{"compound": "antimony dopant replacing germanium at site 3 of atomic plane 4 (coordinated by 1 Ge and 3 Si) at the interface between Si0.5Ge0.5 and amorphous Ti0.50(Si,Ge)0.50, sample 6", "method": "r²SCAN", "excess volume introduced by the dopant [Å^3]": 7.87, "residual energy E_res after removing the dopant [eV]": 0.0028, "absolute residual ΔV after dopant removal [Å^3]": 0.31}
{"compound": "Ga_Si defect coordinated to 3 Ge and 1 Si at site 1 in plane 3 of Si0.5Ge0.5/a-Ti0.50(Si,Ge)0.50 junction sample 4", "method": "r²SCAN", "excess volume introduced by the dopant [Å^3]": -1.43, "residual energy E_res after removing the dopant [eV]": 0.00063, "absolute residual ΔV after dopant removal [Å^3]": 0.52}
{"compound": "arsenic dopant replacing germanium at site 3 of atomic plane 3 (coordinated by 3 Ge and 1 Si) at the interface between Si0.5Ge0.5 and amorphous Ti0.33(Si,Ge)0.67, sample 3", "method": "r²SCAN", "excess volume introduced by the dopant [Å^3]": 0.135, "residual energy E_res after removing the dopant [eV]": 0.00074, "absolute residual ΔV after dopant removal [Å^3]": 0.23}
{"compound": "In for Si in plane 2 (site 1, with 4 Si as neighbours) at a contact of amorphous Ti0.50Si0.50 on Si, sample 17", "method": "r²SCAN", "excess volume introduced by the dopant [Å^3]": 6.56, "residual energy E_res after removing the dopant [eV]": 0.00023, "absolute residual ΔV after dopant removal [Å^3]": 0.093}